DFT results

formula & space group & method & result \\
\hline
Ca-Ag-Al compound Ca₃Ag₇Al₂ & R3̄m & r²SCAN & electrons per atom (filled shells, Ag 4d) 9.8; band centre from the Fermi level (filled shells, Ag 4d) -5.21 eV; electrons per atom (filled shells, Al 3p) 2.7; band centre from the Fermi level (filled shells, Al 3p) -3.04 eV \\
Y₅AuSb₂ (yttrium gold antimonide) & Pnma & r2SCAN+rVV10 & net moment 0.15 μB per atom \\
Ir₃Te₄Se₂ & C2/m & r²SCAN & interband ε2 (0.5 eV) 13; interband ε2 (0.75 eV) 14; interband ε2 (1 eV) 17; interband ε2 (1.25 eV) 14; interband ε2 (1.5 eV) 16; interband ε2 (2 eV) 19 \\
AgMnP₂O₇ & P2₁/c & HSE & theoretical least direct gap 2.81 eV \\
V-Cr-Al compound VCr₃Al₂ & P4mm & r²SCAN & nearest neighbours (V–Cr) 2.48 Å; nearest neighbours (Cr–Cr) 2.51 Å; nearest neighbours (Cr–Al) 2.64 Å; nearest neighbours (V–Al) 2.67 Å \\
Mo-Pt compound MoPt₅ & Cmmm & r²SCAN & colour CIELAB (L*) 87; colour CIELAB (a*) 0.00; colour CIELAB (b*) 1; colour CIELAB (C*) 2 \\
LiV₂B₆ (lithium vanadium boride) & P6/mmm & r²SCAN & mean Bader basin volume (Li) 2.6 Å³; mean Bader basin volume (V) 8.2 Å³; mean Bader basin volume (B) 8.5 Å³ \\
Ba-Ag-Zn compound Ba₈Ag₂Zn & C2/m & r²SCAN & bulk modulus 12 GPa \\
Ba-Sr-Mg compound BaSr₄Mg & P4/mmm & r²SCAN & width of hyperbolic range 0.00 eV; mean interband ε2 from 800 to 2500 nm 23 \\
Ag3PtF8 & C222 & r²SCAN & nearest neighbours (Pt–F) 1.94 Å; nearest neighbours (Ag–F) 2.11 Å \\
Ca-La-Ir compound Ca₃LaIr₈ & P3m1 & r²SCAN & nearest neighbours (Ir–Ir) 2.61 Å; nearest neighbours (Ca–Ir) 3.09 Å; nearest neighbours (La–Ir) 3.11 Å \\
Sc4As2TeSe & P2/m & r²SCAN & states at the Fermi level per eV per atom of its element (Sc 3d) 0.80; states at the Fermi level per eV per atom of its element (As 4s) 0.004; states at the Fermi level per eV per atom of its element (As 4p) 0.057; states at the Fermi level per eV per atom of its element (Te 5s) 0.003; states at the Fermi level per eV per atom of its element (Te 5p) 0.082; states at the Fermi level per eV per atom of its element (Se 4p) 0.068 \\
KCu(CO₃)F & Pmc2₁ & r²SCAN & distance to the next valence band of its spin 0.17 eV \\
Ba-Ag-Al compound Ba₃Ag₄Al₂ & C2/m & r²SCAN & resistivity times mean free path along worst axis 48.3 ×10⁻¹⁶ Ω m² \\
Cs₂MnCl₄ (dicesium manganese tetrachloride) & P2₁/m & r2SCAN+U+rVV10 & mean spins with what they induce (Mn) 5 μB \\
V-W-Ru compound V₂WRu₃ & P4/mmm & r²SCAN & sizes of spin moments (with spin-orbit coupling, V) 0.24 μB \\